## Mo2TaN3 (P-3m1), at 1.5 GPa
PBE results
D(E) averaged from about 0.2 eV below to about 0.2 eV above E_F: 0.561 states/eV per atom

## SbO2F (P4/mmm)
r2SCAN results
D(E) averaged from about 0.2 eV below to about 0.2 eV above E_F: 0.094 states/eV per atom

## TaAl (Cmmm), on the lattice of WAl
r2SCAN results
D(E) averaged from about 0.2 eV below to about 0.2 eV above E_F: 0.419 states/eV per atom
mean Fermi speed: 6.280 10⁵ m/s

## Ta2W (Fmmm), +1.5% uniaxial strain along [100], other dimensions held
PBEsol results
D(E) averaged from about 0.2 eV below to about 0.2 eV above E_F: 0.929 states/eV per atom
mean Fermi speed: 5.567 10⁵ m/s
strain-induced change in total energy: 4.020 meV per atom
uniaxial stress σ (positive in tension): 5.119 GPa